DFT results

- ScPd2Te4 [P-3m1, no. 164]: r2SCAN+rVV10 density 7.68 g/cm³, energy above competing phases 90 meV/atom, cohesive energy 3.94 eV/atom, states at Fermi level 0.53 per eV per atom
- Ti3Si3As2Te [Pmmn]: r²SCAN density 5.62 g/cm³, cohesive energy 4.66 eV/atom, states at Fermi level 0.339 per eV per atom